GdThO2N (P3m1)
functional: r²SCAN+rVV10
atomic volume: 15 Å³ per atom

BaSr$_2$Bi$_2$ (P-3m1)
functional: HSE
calculated smallest direct gap: 1.35 eV

NaLaS2 (I41/amd)
functional: r²SCANh
atomic volume: 26 Å³ per atom

LaNi4CuH6 (P3m1)
functional: r²SCAN
maximum local magnetic moment: 0.57 Bohr magnetons
magnetization: 0.00 T
Fermi-level spin polarization magnitude: 0.0 %
energy by which FM order is favored over the best competing order: -14 meV per magnetic atom

K$_4$TiSe$_4$ (I-4)
functional: GGA-PBE
ρ: 2.33 g cm⁻³
atomisation energy per atom: 3.31 eV per atom

GdRu$_6$As$_4$ (P-6m2)
functional: r²SCAN
atomic volume: 15 Å³ per atom

Cs$_3$BaMg$_2$Bi$_3$ (Pmmn)
functional: r²SCAN+rVV10
elastic shear modulus: 7 GPa
modulus of elasticity in tension: 20 GPa

LiMgAlAs$_2$ (P-4m2)
functional: r²SCAN+rVV10
ρ: 3.35 g cm⁻³
E$_{hull}$ (compound itself excluded from the hull): 127 meV atom⁻¹
atomisation energy per atom: 3.31 eV per atom